Computed values

NaAlP2S6 [Fdd2, #43] | r2SCAN meta-GGA | shear modulus 13 GPa | elastic modulus 34 GPa
B1 thorium monocarbide | r2SCAN meta-GGA | net magnetic moment μ 0.00 μB/atom
Tb2Fe3Al [P21, #4] | r2SCAN meta-GGA | calculated density 8.04 g/cm³ | energy above the convex hull of competing phases 65 meV per atom | density of states at the Fermi level 0.75 per eV per atom
NbVInC [P63mc, #186], wavelength: 633, thickness: 10 | DFT (PBEsol) | smallest principal plasma frequency ħω_p 3.15 eV | intermediate-to-maximum principal plasma frequency ratio 1 | reflectivity at 633 nm 49 % | −ε′/ε″ (633 nm) 0.00 | color coordinate L* 77 | CIE a* -1